Within DFT (r2SCAN), the (122) surface of orthorhombic Zr3P (Pnma) is found to have a surface energy of 1.84 J/m2.

The (001) surface of ErHf2Os3 (P4/mmm) was studied in DFT (r2SCAN), where its surface energy equals 2.42 J/m2.

Within DFT (r2SCAN), the (110) surface of tetragonal Hf3Zr3Os2 (P4/mmm) is found to have a surface energy of 1.97 J/m2.

Within DFT (r2SCAN), the (111) surface of orthorhombic ScRh4Si2 (Pnma) is found to have a surface energy of 2.17 J/m2.